First-principles data

Within DFT (PBEsol), a S substitutional in Si (charge +1, 1 unpaired electron) (remark: from a small supercell, whose images affect the defect strongly) is found to have an on-site IFC of S (softest axis) of 5.1 eV/Å², an on-site force constant of S along the intermediate principal axis of 5.1 eV/Å² and an on-site force constant of S along the stiffest direction of 6.4 eV/Å².
Within r2SCAN meta-GGA, S on N's site in BN in F-43m (charge +1) is found to have an on-site IFC of S (isotropic) of 43.0 eV/Å².